We ran r²SCAN on self-trapped holes (a peroxide at charge +2) in amorphous In2O3 (Fermi level at the conduction band minimum, against the perfect film) (remark: a learned potential made the glass; not checked against measurements, and a related check on crystals missed) and found that its standard deviation over sites at the top of the valence band of the formation energy (charge +2) is 0.09 eV. We ran r²SCAN+rVV10 on InMe3 adsorbed on AlN(0001), with NH2 on three in four of the top Al atoms and NH3 on the rest (coverage 1.00 per nm², intact) (remark: the slab has an unscreened polarization field) and found that its deformation energy of the surface is 0.20 eV, its deformation energy of the adsorbate is 0.20 eV, its interaction energy of the deformed adsorbate and surface is -1.31 eV and its nonlocal dispersion term of the adsorption energy is -0.39 eV.